Crystal & Symmetry & Theory & ΔE$_{f}$ [eV per atom] \\
\hline
monoclinic Y$_{2}$FeSi$_{2}$ & C2/m & GGA-PBE & -0.72 \\